{"compound": "Ba2VF6", "space_group": "P21/c", "method": "r²SCAN+U", "E_form [eV per atom]": -3.77}
{"compound": "Ca0.75Ba0.25Zn2Si2", "space_group": "I4/mmm", "system": "chemically disordered alloy", "method": "r²SCAN", "E_form [eV per atom]": -0.33}
{"compound": "Mn0.5Pb0.5S", "space_group": "Fm-3m", "system": "chemically disordered alloy", "method": "r²SCAN+rVV10", "remark": "The cell didn't keep the structure that is given, since its atoms lie 0.36 Å (rms) from their sites, so its values are those of a distorted form", "E_form [eV per atom]": -0.80}
{"compound": "CoPd2Te6", "space_group": "C2/m", "method": "r²SCAN+rVV10", "E_form [eV per atom]": -0.29}
{"compound": "GaS0.25Te0.75", "space_group": "P6_3/mmc", "system": "chemically disordered alloy", "method": "r²SCAN+rVV10", "E_form [eV per atom]": -0.48}
{"compound": "Hf2NbTe2", "space_group": "I4/mmm", "method": "r²SCAN+rVV10", "E_form [eV per atom]": -0.69}
{"compound": "Sc0.233Ca0.767Si", "space_group": "Cmcm", "system": "random alloy", "method": "r²SCAN", "E_form [eV per atom]": -0.61}
{"compound": "foordite tin niobate", "method": "r²SCAN", "E_form [eV per atom]": -2.59}
{"compound": "MgSe0.104Te0.896", "space_group": "P6_3mc", "system": "chemically disordered alloy", "method": "r²SCAN+rVV10", "E_form [eV per atom]": -1.07}
{"compound": "Bi2SbTe3", "space_group": "P-3m1", "method": "r²SCAN+rVV10", "E_form [eV per atom]": -0.22}
{"compound": "tetragonal Cr2EuAs2", "space_group": "I4/mmm", "method": "r²SCAN", "E_form [eV per atom]": -0.72}
{"compound": "Cu3PSe4", "space_group": "Pmn21", "method": "r²SCAN", "E_form [eV per atom]": -0.21}
{"compound": "monoclinic Zr8N7", "space_group": "C2/m", "method": "r²SCAN", "E_form [eV per atom]": -1.84}
{"compound": "Dy1.5Lu0.5O3", "space_group": "Ia-3", "system": "chemically disordered alloy", "method": "r²SCAN", "E_form [eV per atom]": -3.90}
{"compound": "monoclinic Ba2CaB2O6", "space_group": "C2/m", "method": "r²SCAN", "E_form [eV per atom]": -3.10}
{"compound": "Pd0.367Hg0.633Se", "space_group": "F-43m", "system": "chemically disordered alloy", "method": "r²SCAN+rVV10", "remark": "The cell didn't keep the structure that is given, since its atoms moved up to 1.7 Å from their sites and it was strained by 10%, so its values are those of a distorted form", "E_form [eV per atom]": -0.14}
{"compound": "hexagonal V5P3", "space_group": "P6_3/mcm", "method": "r²SCAN", "E_form [eV per atom]": -0.85}
{"compound": "BaRuCrAs2", "space_group": "I4/mmm", "system": "chemically disordered alloy", "method": "r²SCAN", "E_form [eV per atom]": -0.73}
{"compound": "trigonal GaInGeF6", "space_group": "P3m1", "method": "r²SCAN+rVV10", "E_form [eV per atom]": -2.39}
{"compound": "HfSe0.519S1.481", "space_group": "P-3m1", "system": "chemically disordered alloy", "method": "r²SCAN+rVV10", "E_form [eV per atom]": -1.74}
{"compound": "Ga2TiF8", "space_group": "C2/m", "method": "r²SCAN", "E_form [eV per atom]": -3.03}
{"compound": "orthorhombic Ti2IBrCl2", "space_group": "Pmn2_1", "method": "r²SCAN+U+rVV10", "E_form [eV per atom]": -1.54}
{"compound": "Mn0.25Ta0.75B2", "space_group": "P6/mmm", "system": "chemically disordered alloy", "method": "r²SCAN", "E_form [eV per atom]": -0.61}
{"compound": "SmTe3", "space_group": "Cmcm", "method": "r²SCAN+rVV10", "E_form [eV per atom]": -1.14}
{"compound": "2H-CuYO2", "method": "r²SCAN", "E_form [eV per atom]": -2.59}
{"compound": "Bi0.75Y0.25VO4", "space_group": "I4_1/amd", "system": "chemically disordered alloy", "method": "r²SCAN", "E_form [eV per atom]": -2.41}
{"compound": "NiTi4S8", "space_group": "C2/m", "method": "r²SCAN", "E_form [eV per atom]": -1.42}
{"compound": "Ta0.233W0.767B", "space_group": "Cmcm", "system": "random alloy", "method": "r²SCAN", "E_form [eV per atom]": -0.49}
{"compound": "trigonal IrLa2", "space_group": "P-3m1", "method": "r²SCAN+rVV10", "E_form [eV per atom]": -0.59}
{"compound": "Mo0.95Zr0.05S2", "space_group": "R3m", "system": "random alloy", "method": "r²SCAN+rVV10", "E_form [eV per atom]": -1.01}
{"compound": "monoclinic ordered Bi2Te1.5Se1.5", "space_group": "Cm", "method": "r²SCAN+rVV10", "E_form [eV per atom]": -0.37}
{"compound": "orthorhombic ordered HgSe0.25S0.75", "space_group": "Pmn2_1", "method": "r²SCAN+rVV10", "E_form [eV per atom]": -0.20}